First-principles data

* unsupported (001) nanosheet comprising 6 cationic layers of m-Hf<sub>0.5</sub>Zr<sub>0.5</sub>O<sub>2</sub> (P21/c), Hf and Zr in alternate planes, at +1.5% biaxial strain, bare: r2SCAN+rVV10 (remark: the same calculation in HSE06 missed its lab check; the k-mesh can miss a band edge) bulk-referenced ionization potential on the side with the higher vacuum level 7.62 eV, ionization energy from the bulk VBM at the surface with the lower vacuum level 7.54 eV
* free-standing (111) slab of polar orthorhombic (Pca21) HfO<sub>2</sub> with 5 cation layers, polar axis c, with 4 H2O taken up on each face and 1 × (H⁺ taken off on the positive face and H⁺ added on the negative face) per 45 Å² cell: r2SCAN+rVV10 (remark: not checked against measurements; some molecules are loosely bound and turn easily; sensitive to the arrangement of H; the k-mesh can miss a band edge) surface ionization energy at the positive end of the polarization 6.16 eV, IP on the negative side of the polarization 5.16 eV
* unsupported (-101) nanosheet comprising 8 cationic layers of m-ZrO<sub>2</sub> (P21/c), with 1 × (O added as a peroxide) on each face per 35 Å² cell: r2SCAN+rVV10 (remark: not checked against measurements; the k-mesh can miss a band edge) ionization potential (IP) at the face with the higher vacuum level 7.20 eV, ionization energy of the surface with the lower vacuum level 6.07 eV, higher-vacuum-level-side electron affinity 4.01 eV, electron affinity of the surface with the lower vacuum level 2.88 eV, calculated E<sub>gap</sub> (counting any surface states) 3.18 eV